Computed values

According to RPA@PBEsol//r2SCAN+rVV10, AlCl3 adsorbed on hydroxylated bixbyite Y2O3(111), with 3.1 bridging OH per nm² (coverage 0.52 per nm², intact) (remark: not checked against measurements; counts from the monomer, though the vapour can be largely dimers) has an adsorption energy (negative if bound) of -3.84 eV. According to r2SCAN+rVV10, SiMe3(OEt) adsorbed on α-cristobalite SiO2(101) with 2.4 OSiMe3 and 2.4 OH per nm² (adsorbed as the whole molecule, 0.61 per square nanometre) (remark: not checked against measurements; distant slab atoms move, so it may depend on the cell's size; one of several forms of this termination) has an adsorption energy (negative if bound) of -0.61 eV. According to RPBE//rev-vdW-DF2, HCN on (010)-oriented ScSi with a mixed Sc/Si terminating layer (crystal axes chosen so that c < a < b) (remark: the same calculation in rev-vdW-DF2 missed its lab check) has an adsorption energy (negative if bound) of -1.28 eV and a formation energy (against CH4(g), NH3(g) and H2(g)) of 1.92 eV. According to rev-vdW-DF2, 1,2,4-triazole adsorbed on bare W(110) (adsorbed as the whole molecule, 0.88 per square nanometre) (remark: the same calculation in r2SCAN+rVV10 missed its lab check) has an adsorption energy (negative if bound) of -2.21 eV.